Crystal; Theory; Remark; Result
isolated Co adatom on Co(0001) with 0.25 ML S; transition-state theory on r2SCAN+rVV10 with RPBE's prefactor; "not checked against measurements; the added element's arrangement is assumed"; "hopping rate per path in the easiest direction at 25 °C 110000 s⁻¹; hopping rate per path in the easiest direction at 100 °C 3.9e+06 s⁻¹; hopping rate per path in the easiest direction at 250 °C 2.4e+08 s⁻¹; hopping rate per path in the easiest direction at 400 °C 2.3e+09 s⁻¹"
single chlorine atom on the (100) face of copper; transition-state theory on r2SCAN+rVV10; this method missed its lab check on barriers; "hopping rate per path in the easiest direction at 25 °C 1.1e+10 s⁻¹; hopping rate per path in the easiest direction at 100 °C 2.8e+10 s⁻¹"
single Ru adatom on a 2-ML pseudomorphic Au film on Ru(0001); transition-state theory on PBEsol with r2SCAN+rVV10's prefactor; "not checked against measurements; the adatom is metastable, as it's lower once it enters or rearranges the surface; the added element's arrangement is assumed"; "hopping rate per path in the easiest direction at 25 °C 1.9e+07 s⁻¹; hopping rate per path in the easiest direction at 100 °C 2e+08 s⁻¹; hopping rate per path in the easiest direction at 250 °C 2.9e+09 s⁻¹; hopping rate per path in the easiest direction at 400 °C 1.3e+10 s⁻¹"
lone ruthenium adatom on a pseudomorphic Pt monolayer film on Ir(111); transition-state theory on r2SCAN+rVV10; "not checked against measurements; the added element's arrangement is assumed"; "hopping rate per path in the easiest direction at 25 °C 5.3e+09 s⁻¹; hopping rate per path in the easiest direction at 100 °C 1.7e+10 s⁻¹; hopping rate per path in the easiest direction at 250 °C 6.6e+10 s⁻¹"
isolated Cu adatom on 2 ML of pseudomorphic Nb on Mo(110); transition-state theory on RPBE with r2SCAN+rVV10's prefactor; "not checked against measurements; the added element's arrangement is assumed"; "hopping rate per path in the easiest direction at 25 °C 2.8e+08 s⁻¹; hopping rate per path in the easiest direction at 100 °C 1.5e+09 s⁻¹; hopping rate per path in the easiest direction at 250 °C 1e+10 s⁻¹; hopping rate per path in the easiest direction at 400 °C 2.9e+10 s⁻¹"
lone molybdenum adatom on a pseudomorphic Ta monolayer film on W(110); transition-state theory on RPBE with r2SCAN+rVV10's prefactor; "not checked against measurements; the added element's arrangement is assumed"; "hopping rate per path in the easiest direction at 25 °C 13000 s⁻¹; hopping rate per path in the easiest direction at 100 °C 580000 s⁻¹; hopping rate per path in the easiest direction at 250 °C 4.4e+07 s⁻¹; hopping rate per path in the easiest direction at 400 °C 4.9e+08 s⁻¹"
a single Cu adatom on Ta(110) with Ag in a quarter of its top layer; transition-state theory on r2SCAN+rVV10; "not checked against measurements; the added element's arrangement is assumed"; "hopping rate per path in the easiest direction at 25 °C 190 s⁻¹; hopping rate per path in the easiest direction at 100 °C 20000 s⁻¹; hopping rate per path in the easiest direction at 250 °C 3.8e+06 s⁻¹; hopping rate per path in the easiest direction at 400 °C 7e+07 s⁻¹"